The point defect La(Hf) in HfWO4 (P4/mmm) (1 in 4) was studied in LDA (remark: doubtful: it includes the strain energy of another functional's geometry), where its substitution energy equals 0.1 eV. A film, in (001) orientation, of NiSi (about 14 Å thick, with Pt for the outermost Ni) was studied in r2SCAN, where its work function Φ equals 4.8 eV. Within PBEsol, the RuNi(101) surface (P4/mmm) (8.5 Å film) is found to have a work function Φ of 5.3 eV. Within rev-vdW-DF2, the point defect Sn(S)^{×} (site 2 of 3) in Sn2S3Te (P3m1) (24-atom cell, from the pure elements) (remark: doubtful: it includes the strain energy of another functional's geometry) is found to have a defect formation enthalpy ΔH_f of 1.0 eV. Within rev-vdW-DF2, a two-dimensional structure of Ge2Sc2Se5 (P-3m1) (1 layer) is found to have a calculated energy band gap of 0.9 eV. Within PBEsol, the 3C-SiC(110) surface (F-43m) (7.7 Å film, hydrogen-capped) is found to have a surface energy referenced to the bulk and molecular H2 of -0.059 J/m². Within PBE+D3(BJ), LiBiCl4 (C2/m) is found to have a Hill shear modulus of 8.94 GPa, a Young's modulus E in the Hill approximation of 22.76 GPa and a ν_H of 0.273. In3GaP4 (P-43m) was studied in LDA, where its highest Gamma-point phonon wavenumber of the calculated cell equals 336.5 cm-1 and its energy of mixing ΔE_mix (reference states: InP and GaP, both in space group F-43m) equals 12.88 meV/atom.